DFT results

We ran PBEsol+D3(BJ) on a sheet of BiSb3Te2Se4 (remark: doubtful: it includes the strain energy of another functional's geometry) and found that its ΔE_mix vs. isostructural 2D BiSb3Te6 and 2D BiSb3Se6 is 18.47 meV atom⁻¹.
We ran PBEsol+D3(BJ) on a sheet of BiSb3Te5Se (remark: doubtful: it includes the strain energy of another functional's geometry) and found that its ΔE_mix vs. isostructural 2D BiSb3Te6 and 2D BiSb3Se6 is 12.68 meV atom⁻¹.